First-principles data

| compound | space group | system | method | mean distance to the nearest neighbour [Å] | distance between the film's outermost nuclei [Å] | shortest distance between two atoms [Å] |
|---|---|---|---|---|---|---|
| Zr5RuFe4(110) slab | P4/mmm | d_slab = 4.5 Å | PBEsol | 2.484 | 2.450 | 2.452 |